PET-OMat-S+D3(BJ) (machine-learned potential) run on TiSiC2 (space group No. 186) finished: Voigt–Reuss–Hill shear modulus = 77.12 GPa, modulus of elasticity (Hill average) = 203.1 GPa, elastic stiffness constant C11 = 334.9 GPa, elastic stiffness constant C12 = 110.2 GPa, elastic stiffness constant C13 = 129.7 GPa, elastic stiffness constant C33 = 262.6 GPa